compound	space group	case	theory	calculated excess of a free layer's least direct gap over its band gap [eV]	depth of a free layer's highest filled level below the vacuum's [eV]	step in the vacuum level across a free layer [eV]	calculated excess of a free layer's band gap over the crystal's [eV]	net moment of a free layer [μB per nm²]
VNBr2	C2/m, No. 12	orbitals: Br N V	r2SCAN+rVV10	0.05	6.11	0.00	0.04	0
AuGaSe2	Ibam	orbitals: Au Ga Se	r2SCAN+rVV10	0.00	5.32	0.00	1.08	0
alpha-TiNBr	Pmmn, No. 59	-	rev-vdW-DF2	0.00	6.43	0.00	0.00	0
YCl3	C2/m, No. 12	-	r2SCAN+rVV10	0.00	8.74	0.00	0.53	0
GaTeCl	P3m1	-	r2SCAN+D4	0.10	6.66	1.74	0.14	0
1T-Lu2CCl2	P-3m1	-	r2SCAN+rVV10	0.14	5.85	0.00	0.08	0
Si2O2NF	Cc	-	optB86b-vdW	0.00	8.34	0.00	0.23	0
B2Se2S	Cmcm	-	vdW-DF3-opt2	0.00	6.15	0.00	1.30	0
TlPO2F2	P-1, No. 2	-	rev-vdW-DF2	0.00	6.92	0.00	0.27	0
InSiSe3	R-3	orbitals: In Se Si	r2SCAN+rVV10	0.16	6.22	0.00	0.66	0
TlOCl	Pmmn, No. 59	-	vdW-DF3-opt2	0.27	7.69	0.00	0.39	0
PoTe2	P-3m1, No. 164	-	r2SCAN+rVV10	0.13	5.67	0.00	0.70	0
monoclinic SiAs	-	-	r2SCAN+rVV10	0.13	5.73	0.00	0.85	0
Pb2(BF4)IF2	Cmm2	-	optB86b-vdW	0.14	7.83	2.15	0.00	0
LuOHBr2	P-1, No. 2	-	r2SCAN+D4	0.07	7.38	0.00	0.30	0
SrO2H2	P-3m1, No. 164	-	r2SCAN+rVV10	0.00	5.32	0.00	0.04	0